First-principles data

PBEsol ΔSCF on HSE06 geometries gives a Si atom (bonded to 3 N at 1.87 to 1.97 Å; 0.0 Å from the defect's centre; 2.3 Å into the amorphous Si3N4 from the interface) at a Si dangling bond (backed by three N) (charge -1; 2.3 Å into the amorphous Si3N4 from the interface) in a stack of SiO2 on Si3N4 (model 2) (remark: atoms' shifts narrowly missed their lab check; one small model of the interface; the frozen core made Si's shifts 12% too large in test molecules) a defect-induced shift in the Si 2p binding energy of the same atom of -2.01 eV, an initial-state contribution to the Si 2p core-level shift relative to the same atom without the defect of -1.79 eV and a final-state relaxation contribution to the Si 2p BE shift vs. the same atom with no defect of -0.22 eV.

PBEsol ΔSCF on HSE06 geometries predicts that a Si atom (bonded to 1 H at 1.70 Å and 4 Si at 2.32 to 2.46 Å; bonded to the added H; 7.9 Å into the Si from the interface) at interstitial H (charge -1; 9.0 Å into the Si from the interface) in a stack of SiO2/Si(001) under 1.5% biaxial compressive strain (remark: atoms' shifts narrowly missed their lab check; one small model of the interface; the frozen core made Si's shifts 12% too large in test molecules) has a defect-induced shift in the Si 2p binding energy of the same atom of -0.38 eV, an initial-state contribution to the Si 2p core-level shift relative to the same atom without the defect of -0.38 eV and a final-state relaxation contribution to the Si 2p BE shift vs. the same atom with no defect of 0.00 eV.